| compound | system | method | remark | result |
|---|---|---|---|---|
| bare Ru(0001) | reaction [C6H17N2Si]* + HfCp2Me2 → Me* + [C6H17N2Si]Hf(C5H5)2Me* (HfCp2Me2 = bis(cyclopentadienyl)dimethylhafnium) at a full inhibitor layer of bis(dimethylamino)dimethylsilane (bound by SiMe2(NMe2)2 → SiC6H17N2* + ½ H2; 1.9 per nm²), less one molecule per cell,, 1.57 nm² cell | rev-vdW-DF2//r2SCAN+rVV10 | not checked against measurements | reaction energy (from the separated reactants to the adsorbed products) 0.33 eV |
| a-HfO$_2$ (6.7 OH/nm²) | reaction O-H* + Hf(OiPr)4 → O-Hf(OiPr)3* + iPrOH (Hf(OiPr)4 = tetraisopropoxohafnium), 2.39 nm² surface unit cell | r2SCAN+rVV10 | not checked against measurements; one patch of a glass that a learned potential made | reaction energy (from the separated reactants to the adsorbed products) -2.82 eV; reaction energy (from the separated reactants to the separated products) -1.94 eV; reaction energy (from the separated reactants to the separated products, with the surface annealed) -2.05 eV; desorption energy of the gaseous product 0.87 eV |
| pristine TiN(100) | reaction Mo(CO)6 → Mo(CO)5* + CO* at a full inhibitor layer of isopropanol (bound by iPrOH → C3H7O* + ½ H2; 5.0 per nm²), less one molecule per cell,, 1.78 nm² surface unit cell | r2SCAN+rVV10 | not checked against measurements | reaction energy (from the separated reactants to the adsorbed products) 0.37 eV |
| hydroxylated rutile SnO2(110), with 4.7 terminal OH and 4.7 bridging OH per nm² | reaction O-H* + Ru(EtCp)2 → O-Ru(EtCp)* + EtCpH (Ru(EtCp)2 = bis(ethylcyclopentadienyl)ruthenium), 1.29 nm² cell | HSE06-D3(BJ)//r2SCAN+rVV10 | not checked against measurements; its electronic state is in doubt; sensitive to the slab's thickness | reaction energy (from the separated reactants to the separated products) 1.80 eV |